{"formula": "PtCu6", "sg": "R-3", "case": "(11-20) surface, 10.2 Å film", "xc": "hybrid DFT (HSE06)", "average DOS within approximately ±0.2 eV of the Fermi level [states/eV per atom]": 0.257}
{"formula": "Ga7P2As2Sb3", "sg": "#8", "case": "neutral gallium antisite on the arsenic site (site 1 of 2), 42-atom cell", "xc": "DFT (r2SCAN)", "average outward relaxation of the first-neighbor shell around the defect [Å]": -0.053, "maximum host-atom displacement [Å]": 0.105}
{"formula": "Ga2Te3Se2", "sg": "#12", "xc": "rVV10", "cell volume per atom [Å^3/atom]": 30.0}
{"formula": "WMo2Ru5", "sg": "Fmm2", "xc": "hybrid DFT (HSE06)", "cell volume per atom [Å^3/atom]": 14.1}
{"formula": "Sc8C2N2Se3S", "sg": "#12", "xc": "PET-OMAD-S (machine-learned potential)", "formation energy from the elements [eV per atom]": -1.60}
{"formula": "Nb2HfGe", "case": "slab model of the (001) surface, about 8 Å thick (on the ordered crystal's own axes), with Ta for the outermost Nb", "xc": "vdW-DF-C09", "average DOS within approximately ±0.2 eV of the Fermi level [states/eV per atom]": 0.892}
{"formula": "CaMgGe", "sg": "P4/nmm", "case": "(100) surface, 13.1 Å film", "xc": "hybrid DFT (HSE06)", "calculated energy gap [eV]": 0.48}
{"formula": "ordered ScAs0.5Sb0.5", "sg": "#12", "xc": "HSEsol+SOC", "calculated energy gap [eV]": 0.00}